Computed values

NiIrCl6 [C2], -3% uniaxial strain along [100] by LDA => computed energy band gap 0.00 eV
VW [Cmmm] by SevenNet-l3i5 (machine-learned potential) => V/N 14.9 Å^3/atom